DFT results

Cs1 Ge3 P3 in C2/m; r²SCAN+rVV10; ρ 4.10 g cm⁻³; formation energy ΔE$_{cp}$ relative to the most competing phases 22 meV atom⁻¹; energy of cohesion 3.62 eV per atom
As2 Hg3 Se6 in I$\bar{4}$3m; r²SCAN+rVV10; magnetization M 0.0 μB/atom
Cu1 Rh3 in I4/mmm; DFT-r2SCAN; magnetization M 0.0 μB/atom
Bi2O2(SO4) in C2/c; DFT-HSE06; theoretical E$_{g}$ 4.1 eV